the reaction (Cp)* → cyclo[CCHCHCHCH]* + H* on Mo(110) was studied in RPBE//rev-vdW-DF2 (remark: not checked against measurements), where its reaction energy at infinite separation of the adsorbed species equals -0.27 eV.
The reaction MoCl5 → MoCl4* + Cl* on bare copper(111) (0.88 nm² cell) was studied in r2SCAN+rVV10 (remark: not checked against measurements), where its reaction energy with the products still adsorbed, referenced to the separated reactants equals -4.16 eV.
Within optB88-vdW//r2SCAN+rVV10, the reaction [C5H7O2]* + Mo(PhEt)2 → [C5H7O2]Mo(PhEt)* + PhEt (Mo(PhEt)2 = bis(ethylbenzene)molybdenum) at a full inhibitor layer of acetylacetone (enol) (bound by Hacac + OH* → C5H7O2* + H2O; 3.6 per nm²), less one molecule per cell, on amorphous Al2O3 surface bearing 7.2 OH groups per nm² (1.11 nm² cell) (remark: not checked against measurements; one patch of a glass that a learned potential made; the slab has a lower form) is found to have a reaction energy with the products still adsorbed, referenced to the separated reactants of 0.14 eV and an energy of the separated products relative to the separated reactants of 0.92 eV.
Within r2SCAN+rVV10, the reaction BuSH → SBu* + H* (by S-H scission; BuSH = butanethiol) on bare ruthenium(0001) (1.01 nm² cell) (remark: not checked against measurements) is found to have a reaction energy with the products still adsorbed, referenced to the separated reactants of -3.55 eV.
*SiClOH → *SiOH + *Cl on t-WSi2(112) (tetragonal phase, Si-terminated) was studied in RPBE//rev-vdW-DF2 (remark: not checked against measurements), where its reaction energy at infinite separation of the adsorbed species equals -0.23 eV.
Within RPBE//rev-vdW-DF2, the reaction Si2H6* + Br* → SiH3SiH2* + HBr* on Si-terminated TiSi(210) (axes b < c < a) (remark: not checked against measurements; an adsorbate has partly split) is found to have a reaction energy at infinite separation of the adsorbed species of 0.93 eV.
the reaction Ni(acac)* + H* → Ni* + Hacac* on Ni/Si-terminated NiSi(111) (Hacac: acetylacetone (enol), acac: acetylacetonate) was studied in RPBE//rev-vdW-DF2 (remark: this method puts whole depositions too far uphill), where its reaction energy at infinite separation of the adsorbed species equals 1.01 eV.
The reaction O-H* + HfI4 → O-HfI3* + HI at a full inhibitor layer of butylphosphonic acid (bound by BuPO3H2 + OH* → PC4H10O3* + H2O; 3.4 per nm²), less one molecule per cell, on amorphous SiO2 surface bearing 4.1 OH groups per nm² (1.45 nm² cell) was studied in r2SCAN+rVV10 (remark: not checked against measurements; one patch of a glass that a learned potential made; the separated products may be too high; the slab has a lower form), where its energy of the separated products relative to the separated reactants equals -0.71 eV.